Gd3Cu4Ge4 (Immm): calculated and measured properties

Density
- calculated, DFT (r2SCAN): 8.6 g/cm³
- lab: 8.2 g/cm³ (Gd6Cu8Ge8 type)